Computed values

1. niobium(III) nitride in Fm-3m, double counting: following, bands: r2scan, kelvin: 600, wavelength: 633: r²SCAN+DMFT at 600 K with no U on the anions, paramagnetic, from the conductivity under 0.5 eV DMFT plasma frequency from the optical conductivity below 0.5 eV 9.72 eV
2. Ti3ScN4 in Cmmm: r²SCAN+DMFT at 600 K with no U on the anions, paramagnetic, from the conductivity under 0.5 eV DMFT plasma frequency from the optical conductivity below 0.5 eV 6.33 eV
3. Ti6SiN4 in Cmcm: r²SCAN+DMFT at 600 K with no U on the anions, paramagnetic, from the conductivity under 0.5 eV DMFT plasma frequency from the optical conductivity below 0.5 eV 4.30 eV
4. Ti3InN2 in P6_3/mmc, double counting: following, bands: r2scan, kelvin: 600, wavelength: 5000: r²SCAN+DMFT at 600 K with no U on the anions, paramagnetic, from the conductivity under 0.5 eV DMFT plasma frequency from the optical conductivity below 0.5 eV 3.75 eV
5. hexagonal manganese monoarsenide, j: 1.2, double counting: fixed, bands: r2scan, kelvin: 600, wavelength: 5000: r²SCAN+DMFT at 600 K with J = 1.2 eV, no U on the anions and a fixed double counting, paramagnetic, from the conductivity under 0.5 eV DMFT plasma frequency from the optical conductivity below 0.5 eV 3.81 eV
6. Ti2CaO4 in Cmcm: r²SCAN+DMFT at 600 K with no U on the anions, paramagnetic, from the conductivity under 0.5 eV DMFT plasma frequency from the optical conductivity below 0.5 eV 2.45 eV
7. Ti5MgN6 in C2/m: r²SCAN+DMFT at 600 K with no U on the anions, paramagnetic, from the conductivity under 0.5 eV DMFT plasma frequency from the optical conductivity below 0.5 eV 5.09 eV
8. NiAg2O2 in C2/m: r²SCAN+DMFT at 600 K with no U on the anions, paramagnetic, from the conductivity under 0.5 eV DMFT plasma frequency from the optical conductivity below 0.5 eV 3.62 eV